First-principles data

## Cu3NiTe4 (copper nickel telluride) (space group P-43m)
MACE-MPA-0 (machine-learned potential) results
bulk modulus: 18 GPa